Calculated properties

| Compound | Symmetry | Theory | Result |
|---|---|---|---|
| Sr6PdAu3 | P21/m | DFT (r2SCAN) | mean Bader charge on strontium atoms 1.19 e; mean Bader charge on palladium atoms -1.79 e; mean Bader charge on gold atoms -1.79 e |
| SnRh$_{6}$Mn$_{5}$ | Immm | DFT (r2SCAN) | maximum sphere-projected spin moment 3.95 Bohr magnetons |
| Ga$_{2}$Co$_{2}$La$_{7}$ | Cmmm | DFT (r2SCAN) | number of 4s electrons per gallium atom in filled states 1.2; Ga 4s-band center vs. E$_{F}$ (occupied states) -5.97 eV; number of 4p electrons per gallium atom in filled states 2.2; Ga 4p-band center vs. E$_{F}$ (occupied states) -1.50 eV |
| Ba2MgTaO6 | Fm-3m | DFT (r2SCAN) | plasma energy ħω_p 1.79 eV; RMS Fermi velocity 1.87 ×10⁵ m/s; resistivity–mean free path product (ρλ) 29.7 ×10⁻¹⁶ Ω m²; current spin polarisation P -100 % |